formula; symmetry; method; result
Y2IrAgGa4; Amm2; r²SCAN; mean imaginary part of the interband dielectric function from 800 to 2500 nm 28
Y4ZrIn5; P4/mmm; r²SCAN; "EFG tensor eigenvalue V_zz for Zr 4.44 ×10²¹ V/m²; asymmetry parameter of the electric field gradient at Zr 0.00; Zr NQCC (absolute value) 18.9 MHz; highest pure quadrupole resonance frequency of zirconium 5.67 MHz"